TASK run on interstitial H near the interface in model 2 of a-SiO2 on a-InGaZnO4, 0.4 Å into the amorphous SiO2 from interface 2, bonded to 1 O at charge +1, bonded to 1 Zn at charge -1 (remark: one site in one model; its depth differs with its charge; the same calculation in HSE06 missed its lab check) finished: E(+1/-1) − EV, with EV of amorphous InGaZnO4 = 2.46 eV
HISS run on single oxygen vacancy with an added SH unit near the amorphous Al2O3/amorphous InGaZnO4 heterointerface, 0.2 Å into the amorphous InGaZnO4 from interface 1 (remark: one site in one model; a metastable level in HSE06; the glass itself may hold the carrier; the passivant doesn't stay bonded at the defect; the same calculation in HSE06 missed its lab check) finished: E(+3/+2) − EV, with EV of amorphous InGaZnO4 = 3.22 eV